Calculations on Cs6Rb3Al3H4F14 [Immm, orthorhombic] with hybrid DFT (HSE06) yield a theoretical energy gap of 4.99 eV.
With r2SCAN+rVV10, we obtain for Cd14SnTe16 [P-42m, tetragonal] a shear modulus of elasticity of 13 GPa and a Young modulus of 36 GPa.
With r2SCAN+rVV10, we obtain for matlockite-type NdOCl (remark: 4f moments left out) a net magnetic moment μ of 0.00 μB per atom.
With HSE06+D3, we obtain for Bi2SeS2 [R-3m, rhombohedral] an E_f of -0.34 eV atom⁻¹.
With DFT (r2SCAN), we obtain for ordered WSe0.25S1.75 [P63mc, hexagonal] a crystallographic density Dx of 7.39 g/cm³, a signed distance to the hull of all other phases (positive above) of 1 meV per atom and an E_coh of 5.45 eV atom⁻¹.
Calculations on CuMoO4-III with r2SCAN+U+rVV10 yield a net magnetic moment μ of 0.00 μB per atom.
With DFT (r2SCAN), we obtain for NiHf11O24 [P-1, triclinic] a bulk modulus B0 of 219 GPa.
Calculations on NbSe2 [P-62c, hexagonal] with r2SCAN+rVV10 (remark: the magnetic order is undecided) yield a net magnetic moment μ of 0.30 μB per atom.